Computed values

3C-SiC, substitutional B impurity at the Si site, 3C polytype, charge 0, spin 1/2, about C3v symmetry, nucleus: Si with 4 C at 1.89 Å, 3.47 Å from the atom with the most spin, mean of 3 alike / PBEsol on HSE06 geometries (remark: the isotropic part lacks core polarization) / ²⁹Si a_iso 3.02 MHz / b(²⁹Si) (A∥ = a + 2b) -0.23 MHz
B2H6 adsorbed on bare Si(100), with buckled dimers (p(2×2)), coverage 0.85 per nm², intact / r2SCAN+rVV10 (remark: at best metastable, as a reacted form is lower in r2SCAN+rVV10) / deformation energy of the surface 0.06 eV / E(adsorbate in adsorbed geometry) − E(relaxed free adsorbate) 0.08 eV / interaction energy (E_int) of the distorted fragments, adsorbate and surface -0.56 eV / E_c^nl contribution to E_ads -0.19 eV
α-cristobalite SiO2(101) slab terminated by 4.9 single Si–OH groups per nm² of surface, etch step (*O)SiF3 + H2S(g) → *OH + SiF3(SH)(g) (H2S breaking the last Si-O back bond; once the site has reacted with 2 HF), A_cell = 1.63 nm² / transition-state theory on HSE06-D3(BJ)//r2SCAN+rVV10 with a CCSD(T) cluster correction (remark: r2SCAN+rVV10 missed its lab check on barriers) / common logarithm of the rate in s⁻¹ per empty site for crossing the barrier from the gas at 1 Torr and 25 °C -28.0 / common logarithm of the rate in s⁻¹ per empty site for crossing the barrier from the gas at 1 Torr and 250 °C -15.4 / common logarithm of the rate in s⁻¹ per empty site for crossing the barrier from the gas at 1 Torr and 600 °C -8.5 / common logarithm of the rate coefficient in s⁻¹ for crossing the barrier from the adsorbed state at 25 °C -25.1 / common logarithm of the rate coefficient in s⁻¹ for crossing the barrier from the adsorbed state at 250 °C -9.6 / common logarithm of the rate coefficient in s⁻¹ for crossing the barrier from the adsorbed state at 600 °C -1.3
CH2NH2(ads) → CHNH2(ads) + H(ads) on the Cu(111) surface / harmonic transition-state theory on r2SCAN+rVV10//rev-vdW-DF2 (remark: the same calculation in rev-vdW-DF2 missed its lab check on barriers) / log10 of the rate constant of the forward reaction in s⁻¹ at 200 °C 3.7 / log10 of the rate constant of the forward reaction in s⁻¹ at 300 °C 5.5 / log10 of the rate constant of the forward reaction in s⁻¹ at 400 °C 6.7 / log10 of the reverse rate constant in s⁻¹ at 300 °C, per site at unit coverages 7.9
alpha-Al2O3, substitutional Cu impurity at the Al site, q = -2, Cu relaxed off-site, no electron–phonon scattering, defect density 1e20 cm⁻³ / r2SCAN + T-matrix and Boltzmann transport (remark: this method missed its lab check on dopants that give free carriers; the defect's scattering is probably a little low; may not be converged in the phonon mesh) / κ_L (⊥ c, 300 K) 28.0 W m-1 K-1 / κ_L ∥ c at 300 K 29.2 W m-1 K-1
7L-MoSe2 in the AbA/BcB/CaC/AbA/BcB/CaC/AbA stacking configuration, bottom-up stacking notation, uppercase anions / HSE06 on r2SCAN+rVV10 geometries (remark: not checked against measurements) / vacuum-aligned VBM at Γ (upper-side vacuum) -5.499 eV / projected weight of the highest-energy valence band state on layer 1 from the bottom 0.00 % / projected weight of the highest-energy valence band state on layer 2 from the bottom 0.00 % / projected weight of the highest-energy valence band state on layer 3 from the bottom 1 % / projected weight of the highest-energy valence band state on layer 4 from the bottom 9 % / projected weight of the highest-energy valence band state on layer 5 from the bottom 30 %
a-InGaZnO (In:Ga:Zn = 1:1:2), Zn atom (neighbours O at 1.89, 1.92 and 1.97 Å; nearest metal Zn at 2.69 Å; 2.05 Å from the defect) at an O vacancy holding one H (charge 0; as H on metal; the missing O was bonded to 2 In and 2 Zn; nearest metals In at 1.9 Å, Zn at 2.0 Å, Zn at 2.2 Å, In at 2.7 Å and Zn at 3.5 Å) / HSE06 on r2SCAN geometries (remark: a learned potential made the glass; this form is never the stable one in HSE06) / local s spin magnetization inside the PAW sphere -0.001 electrons / α minus β p-electron population in the atom's PAW sphere 0.008 electrons / d contribution to the atomic spin moment inside the PAW sphere 0.012 electrons
TiN(001)/m-HfO2(010)/TiN(001) stack, Ti atom (bonded to 1 H at 1.92 Å and 5 N at 2.01 to 2.14 Å; bonded to the added H; in the electrode's outer plane) at H on O's site (1.8 Å into the monoclinic HfO2(010) from the electrode's outer plane) in a stack / r2SCAN ΔSCF (remark: atoms' shifts narrowly missed their lab check; one small model of the interface; the stack has a lower, rebuilt form) / Ti 2p3/2 CEBE (zero at E_F, scale calibrated to one measured line) 454.88 eV / Ti 2p XPS peak shift on the binding-energy scale, measured from the mean position inside the defect-free electrode -0.22 eV
the aqueous conversion of [Ni(NO3)3(H2O)3]⁻ (octahedral, triplet, ligand bound by 3 O) to [Ni(NO3)3(H2O)]⁻ (octahedral, triplet, ligand bound by 5 O), balanced by liquid water; ligand, in any protonation state: nitrate / LC-ωPBE-D3(BJ)/SMD//B3LYP-D4 with no outer waters (remark: not checked against measurements) / change in standard Gibbs free energy at 25 °C 2.5 kJ/mol
gas-phase protolysis InCp + HCOOH → In(HCOO) + CpH / ωB97M-V//ωB97X-D3(BJ) / Δ_rH(298 K) -2.3 kJ/mol / Δ_rG(100 °C, 1 bar) -7.3 kJ/mol / Δ_rG(200 °C, 1 bar) -8.5 kJ/mol / Δ_rG(300 °C, 1 bar) -9.8 kJ/mol / Δ_rG(400 °C, 1 bar) -11.0 kJ/mol
monoclinic HfZrO4 [Pc], substitutional Cu impurity at the Hf site, polar orthorhombic phase, Hf and Zr in alternate (001) planes, charge -1, spin 1, about C1 symmetry, nucleus: Hf with 7 O at 2.03 to 2.32 Å, 3.71 Å from the atom with the most spin / HSE06 / Voronoi spin population of the atom 0.001 electrons / net p-electron spin within the atom's projector augmented-wave sphere 0.001 electrons
V_O in a TaN(001)/a-HfO2/TaN(001) stack, interface 2, a-HfO2 side, 5.7 Å from the electrode's surface plane, site bonded to 4 Hf, 8.0×10¹³ /cm² / r2SCAN (remark: one site in one model; not checked against measurements) / ΔE_f at the gate-electrode Fermi level, O2 molecules as reference 6.44 eV / reaction energy for O scavenging from this site by the electrode, interstitial incorporation in its interior (negative = exothermic) 5.42 eV / E_scav(O), this site → pre-existing V_N in the electrode (negative = exothermic) 4.53 eV / energy change on moving this site's O atom to the closer interface (negative if energetically favorable) 2.23 eV